Calculated properties

## AlWNb2C2 (#186), Fe_Al center, 1 in 8
PET-OMat-S (machine-learned potential) results
substitution energy: 1.4 eV

## PtCo5Fe6 (#164), Ru_Fe center (next to 8 Co and 6 Fe), 1 in 18
r²SCAN results
substitution energy: 0.7 eV

## Ga5Al3Se4S4 (P3m1), Te substituting for S (site 1 of 4), 1 in 12
r2SCAN+rVV10 results
remark: doubtful: it includes the strain energy of another functional's geometry
substitution energy: 1.4 eV

## hexagonal GaTe, P_Te center, 1 in 16
r2SCAN+D3(BJ) results
substitution energy: 0.9 eV

## MgHf3Pd12 (P4/mmm), Zn substituting for Pd (site 1 of 5), 1 in 24
MACE-MPA-0 (machine-learned potential) results
substitution energy: 0.0 eV

## PdRuGeSi (#31), Zn_Si center, 1 in 8
GGA-PBEsol results
substitution energy: 1.6 eV

## In3Ni2 (#164), Na_Ni center, 1 in 12
r2SCAN+rVV10 results
substitution energy: 1.7 eV

## FeAl6Ge2 (P31m), As substituting for Ge, 1 in 12
MACE-MPA-0 (machine-learned potential) results
substitution energy: -0.5 eV

## Ir2YLaP2O2 (#99), S_P center (site 1 of 2), 1 in 8
GGA-PBEsol results
substitution energy: 0.9 eV

## Zn4Cu8Ca (#12), Hg_Zn center, 1 in 8
r²SCAN results
substitution energy: 0.9 eV

## Ti4HfN5 (#139), Bi_Hf center, 1 in 5
MACE-MPA-0 (machine-learned potential) results
substitution energy: 9.1 eV

## Bi3AsS3 (#11), Ge_As center, 1 in 4
r²SCAN results
substitution energy: 1.4 eV

## Cu2Sb-type AlMnGe (#129), As_Ge center, 1 in 8
PET-OMat-S (machine-learned potential) results
substitution energy: 0.0 eV

## Fe2Si (#164), Os_Fe center (next to 8 Fe), 1 in 24
MACE-MPA-0 (machine-learned potential) results
substitution energy: 1.5 eV

## MgZnSn2As4 (I-4), S substituting for As, 1 in 16
LDA results
remark: doubtful: it includes the strain energy of another functional's geometry
substitution energy: -0.4 eV

## half-Heusler RhScTe, Ir_Rh center, 1 in 8
r2SCAN+rVV10 results
substitution energy: 0.6 eV

## Rh2CrSb (#139), Cu_Cr center, 1 in 8
r²SCAN results
substitution energy: 0.2 eV

## V2NbZrGe2 (#99), Hf_Nb center, 1 in 4
PET-OMat-S (machine-learned potential) results
substitution energy: -0.5 eV

## IrTa3 (#223), Pt_Ir center, 1 in 8
HSE06 results
remark: doubtful: it includes the strain energy of another functional's geometry
substitution energy: 0.3 eV

## NbSe2 (#194), S_Se center (site 2 of 2), 1 in 32
rVV10 results
remark: doubtful: the cells may differ in a second way, such as a distortion that only some of them made, so their differences needn't come from the stated change
substitution energy: -0.6 eV

## TaVPd6 (P4/mmm), Hf substituting for Ta, 1 in 4
HSE06 results
substitution energy: -1.9 eV

## Ca2TeF2 (I4/mmm), Na substituting for Ca, 1 in 10
HSE06 results
remark: doubtful: it includes the strain energy of another functional's geometry
substitution energy: 2.4 eV

## BiPd6Mn (#123), Ni_Pd center (next to 2 Bi, 2 Mn and 8 Pd), 1 in 24
r2SCAN+rVV10 results
remark: doubtful: it includes the strain energy of another functional's geometry
substitution energy: 0.6 eV

## Ni2TaMg (#123), Nb_Ta center, 1 in 8
LDA results
remark: doubtful: it includes the strain energy of another functional's geometry
substitution energy: 0.2 eV